DFT results

## chalcopyrite CuAlS2 [I-42d], Cr substituting for Cu, 1 in 10
r2SCAN+rVV10 results
total spin moment per cell: 5 μB
highest spin magnetic moment among all atomic sites: 3.883 μB

## Ga2Mn2Se5, Si replacing Ga (Si_Ga) in a sheet, 12.5% Si
HSEsol results
remark: not the ground state
total spin moment per cell: 39.35 μB
highest spin magnetic moment among all atomic sites: 4.602 μB

## Cu2HgO4 [I41/amd], neutral Hg vacancy, 28-atom cell
PBEsol results
total spin moment per cell: 2 μB
highest spin magnetic moment among all atomic sites: 0.273 μB

## zincblende indium(III) arsenide [F-43m, #216], Mn replacing In (Mn_In), 12.5% Mn
r²SCAN results
total spin moment per cell: 4 μB
highest spin magnetic moment among all atomic sites: 4.099 μB

## Cs3ReO4 [Imm2], As substituting for O (5-fold site), 25% As
TASK results
total spin moment per cell: 1 μB
highest spin magnetic moment among all atomic sites: 0.768 μB

## rhombohedral AlBiO3 [R3c, #161], Ag replacing Al (Ag_Al), 1 in 8
PBEsol results
total spin moment per cell: 2 μB
highest spin magnetic moment among all atomic sites: 0.731 μB

## trirutile VTa2O6, Ti replacing Ta (Ti_Ta), 1 in 8
r²SCAN results
remark: not the ground state
total spin moment per cell: 11 μB
highest spin magnetic moment among all atomic sites: 2.061 μB

## orthorhombic (pentafluorophenyl)silver(I) (AgC6F5) [Cmcm, #63], B replacing C (B_C) (site 1 of 4), 4.17% B
LDA results
remark: doubtful: the moment doesn't fit the electron count, so bands are partly filled on this k-mesh
total spin moment per cell: 0.868 μB
highest spin magnetic moment among all atomic sites: 0.149 μB

## scheelite-type barium molybdate(VI), Mn replacing Mo (Mn_Mo), 1 in 4
r2SCAN+rVV10 results
total spin moment per cell: 1 μB
highest spin magnetic moment among all atomic sites: 0.809 μB

## triclinic AlPS3Se [P1, #1], Cl replacing S (Cl_S) (site 2 of 3), 1 in 18
r2SCAN+D3(BJ)-ATM results
total spin moment per cell: 1 μB
highest spin magnetic moment among all atomic sites: 0.254 μB

## trigonal BiMgRbCl6 [P312, #149], neutral interstitial H atom (H_i), 27-atom cell
PBEsol results
total spin moment per cell: 1 μB
highest spin magnetic moment among all atomic sites: 0.307 μB

## monoclinic Al8P3As4Sb [Pm, #6], neutral Sb vacancy defect (v_Sb), 64-atom cell
r²SCAN results
total spin moment per cell: 1 μB
highest spin magnetic moment among all atomic sites: 0.100 μB

## trigonal MnSrTeO6 [P312, #149], neutral O vacancy defect (v_O), 27-atom cell
TASK results
total spin moment per cell: 9 μB
highest spin magnetic moment among all atomic sites: 3.272 μB

## tetragonal Na5BrI4 [I4/mmm, #139], S replacing I (S_I) (site 2 of 2), 1 in 12
LDA results
total spin moment per cell: 1 μB
highest spin magnetic moment among all atomic sites: 0.745 μB

## orthorhombic Ba3PAs [Cmmm, #65], Ge replacing As (Ge_As) (4-fold site), 1 in 6
PBEsol results
remark: doubtful: it relaxed to a cell whose proportions differ from the given one's by over 8%
total spin moment per cell: 0.752 μB
highest spin magnetic moment among all atomic sites: 0.387 μB

## tetragonal Al2MgSe4 [I-4, #82], neutral Mg vacancy defect (v_Mg), 35-atom cell
r2SCAN+rVV10 results
total spin moment per cell: 2 μB
highest spin magnetic moment among all atomic sites: 0.252 μB

## trigonal Ga3In5Se5S3 [P3m1, #156], Hg replacing Ga (Hg_Ga) (site 2 of 3), 11.1% Hg
rVV10 results
remark: doubtful
total spin moment per cell: 0.103 μB
highest spin magnetic moment among all atomic sites: 0.009 μB

## monoclinic Cd8Se3Te5 [Cm, #8], neutral Cd vacancy defect (v_Cd) (site 4 of 5), 32-atom cell
r²SCAN results
remark: doubtful: the moment doesn't fit the electron count, so bands are partly filled on this k-mesh
total spin moment per cell: 1.032 μB
highest spin magnetic moment among all atomic sites: 0.306 μB

## Ga5Al2As4Sb3 [P1], neutral Sb-on-Ga antisite (site 5 of 5), 42-atom cell
r2SCAN+D3(BJ) results
remark: doubtful
total spin moment per cell: 0.181 μB
highest spin magnetic moment among all atomic sites: 0.016 μB

## rhombohedral IrBa4O6 [R-3c, #167], Rb replacing Ba (Rb_Ba) (8-fold site), 1 in 16
r2SCAN+rVV10 results
total spin moment per cell: 5 μB
highest spin magnetic moment among all atomic sites: 0.697 μB

## MgFeAlO4 [Imma], neutral Mg vacancy, 28-atom cell
PBEsol results
total spin moment per cell: 0.003 μB
highest spin magnetic moment among all atomic sites: 3.847 μB

## zinc-blende BeS [F-43m], Bi substituting for Be, 1 in 16
DSH results
remark: doubtful
total spin moment per cell: 0.250 μB
highest spin magnetic moment among all atomic sites: 0.074 μB

## monoclinic Zn2Cd3MgSe6 [Cm, #8], As replacing Se (As_Se) (site 4 of 6), 1 in 18
LDA results
remark: doubtful
total spin moment per cell: 0.232 μB
highest spin magnetic moment among all atomic sites: 0.040 μB

## orthorhombic dicalcium manganate (Ca2MnO4) [Cmce, #64], neutral O vacancy defect (v_O) (6-fold site), 28-atom cell
r²SCAN results
remark: not the ground state
total spin moment per cell: 14 μB
highest spin magnetic moment among all atomic sites: 3.503 μB